DFT results

With DFT-r2SCAN, we obtain for ordered Sc0.5In0.5N (P4/mmm, tetragonal) (remark: doubtful) a harmonic mean of the directional hole effective masses of 0.532 mₑ.
With DFT-PBEsol, we obtain for ordered CdS0.2Te0.8 (R3m, rhombohedral) (remark: doubtful: the gap is so narrow that the bands may be inverted) a harmonic mean of the directional hole effective masses of 0.117 mₑ.
With DFT-PBE, we obtain for a 2D sheet of AuCl (strained +0.5% along both in-plane axes) a harmonic mean of the directional hole effective masses of 0.561 mₑ.
With DFT-PBE, we obtain for ordered Cd0.5Hg0.5S (R3m, rhombohedral) (in the MgHgS2 lattice) (remark: doubtful: the gap is so narrow that the bands may be inverted) a harmonic mean of the directional hole effective masses of 0.095 mₑ.
Calculations on Pb8SSe4Te3 (P3m1, trigonal) with PW91 yield a harmonic mean of the directional hole effective masses of 0.913 mₑ.
With DFT-PBE, we obtain for SnGeSi4N8 (Pm, monoclinic) (uniaxial [100] strain of +1.2%) (remark: doubtful) a harmonic mean of the directional hole effective masses of 1.429 mₑ.
Calculations on anti-K2NiF4-type Sr4P2O (+3% isotropic strain within the (001) plane) with revPBE+D3(BJ) yield a harmonic mean of the directional hole effective masses of 0.539 mₑ.
With DFT-PBEsol, we obtain for Al4SnO8 (C2/m, monoclinic) a harmonic mean of the directional hole effective masses of 4.361 mₑ, a Hill shear modulus of 87.30 GPa, a Young's modulus (Voigt–Reuss–Hill average) of 223.2 GPa, a ν (Hill average) of 0.278 and a polycrystalline P-wave velocity of 8.162 km s⁻¹.
Calculations on CrF2 (P21/c, monoclinic) with DFT-r2SCAN (remark: doubtful) yield a harmonic mean of the directional hole effective masses of 6.035 mₑ.
With DFT (LDA), we obtain for a 2D sheet of BaIn2Te4 (in the BaBi2Te4 lattice) a harmonic mean of the directional hole effective masses of 0.332 mₑ.
Calculations on HfWO5 (Pmn21, orthorhombic) (16 GPa) with DFT-PBE (remark: doubtful) yield a harmonic mean of the directional hole effective masses of 1.392 mₑ.
With DFT-PBE, we obtain for ordered Sn0.5Si0.5O2 (F-43m, cubic) (remark: doubtful) a harmonic mean of the directional hole effective masses of 2.253 mₑ.
Calculations on CdSnO3 (C2/m, monoclinic) (uniaxial [010] strain of +2.4%) with TPSS (remark: doubtful) yield a harmonic mean of the directional hole effective masses of 2.278 mₑ.
Calculations on Pb2SnTiO6 (P4/mmm, tetragonal) with DFT-PBEsol yield a harmonic mean of the directional hole effective masses of 0.489 mₑ.
With DFT-PBE, we obtain for W2MoO9 (Cmmm, orthorhombic) (remark: doubtful: the gap is so narrow that the bands may be inverted) a harmonic mean of the directional hole effective masses of 1.921 mₑ.
With TPSS, we obtain for In2GaAlN4 (Pm, monoclinic) a harmonic mean of the directional hole effective masses of 0.232 mₑ.
Calculations on cubic Cs3Sb (uniaxially strained by -3% along [110], zero transverse strain) with DFT-r2SCAN (remark: doubtful) yield a harmonic mean of the directional hole effective masses of 0.764 mₑ.
With DFT-PBEsol, we obtain for Mg2Cd2Te3Se (C2, monoclinic) (-1% isotropic strain within the (001) plane) a harmonic mean of the directional hole effective masses of 0.281 mₑ, an energy relative to the unstrained structure of 1.085 meV/atom and a mean in-plane stress (negative in compression) of -0.500 GPa.
Calculations on In2Al5As5Sb2 (R3m, rhombohedral) (-2% isotropic strain within the (0001) plane) with DFT-PBE yield a harmonic mean of the directional hole effective masses of 0.146 mₑ, an energy relative to the unstrained structure of 8.518 meV/atom and a mean in-plane stress (negative in compression) of -2.588 GPa.
Calculations on SnSi4Ge5 (I-4m2) with r2SCAN+SOC yield a harmonic mean of the directional hole effective masses of 0.115 mₑ.
Calculations on InCl3 (R-3c, rhombohedral) with DFT-r2SCAN (remark: doubtful) yield a harmonic mean of the directional hole effective masses of 1.158 mₑ.
With DFT-PBE, we obtain for TiSiO4 (R-3m, rhombohedral) (8 GPa) a harmonic mean of the directional hole effective masses of 1.099 mₑ.
Calculations on BaSrZrSnO6 (F-43m, cubic) with DFT-r2SCAN (remark: doubtful) yield a harmonic mean of the directional hole effective masses of 1.228 mₑ.
Calculations on Rb3K3Au2O2 (P-4m2, tetragonal) with revPBE+D3(BJ) (remark: doubtful: the gap is so narrow that the bands may be inverted) yield a harmonic mean of the directional hole effective masses of 1.149 mₑ.